First-principles data

Calculations on tetragonal InRuHf (I4mm, no. 107) with r²SCAN yield a mass density of 11.10 g/cm3, an E_compound − E_competing phases of 111 meV per atom, a cohesive energy of 5.49 eV atom⁻¹ and an electronic density of states at the Fermi level N(EF) of 0.46 per eV per atom.